Simulation summary

K3AlO3 in C2/m, Pb substituting for Al, 1 in 4 by DD-r2SCANH (remark: doubtful) => calculated maximum bandgap in the neighbourhood of the Fermi energy 3.578 eV
Sn4S3Se4Te in Pm, neutral S-on-Sn antisite (next to 4 S and 2 Se), 24-atom cell by HSE06+D3(BJ) => calculated maximum bandgap in the neighbourhood of the Fermi energy 0.349 eV, calculated E_gap (HOMO-LUMO) 0.349 eV
LiCO2 in P21/c, no. 14, neutral V_C, 32-atom supercell by DD-PBE0 => calculated maximum bandgap in the neighbourhood of the Fermi energy 7.128 eV, calculated E_gap (HOMO-LUMO) 7.128 eV
Cs2PdBi2 in C2/c, K substituting for Cs (18-fold site), 1 in 12 by DD-PBE0 => calculated maximum bandgap in the neighbourhood of the Fermi energy 1.181 eV, calculated E_gap (HOMO-LUMO) 1.181 eV